Computed values

amorphous Na2Si2O5, reaction Na-O + H2 → Na-H + H-O of one molecule with one Na-O bond, at one 2.23 Å bond picked as typical, with the attacked Na bonded to 5 O, and the leaving O to 1 Si and 3 Na at angles of 97°, 97° and 134° to the bond, with the molecule beside it, before it reacts; r2SCAN+rVV10 (remark: a learned potential made the glass); net charge on the attacked Na by Bader partitioning: 0.88 e; q$_{Bader}$(leaving O): -1.62 e; partial charge (Bader) on the attacking H of the molecule: 0.03 e; Bader effective charge of the H atom that undergoes transfer: -0.05 e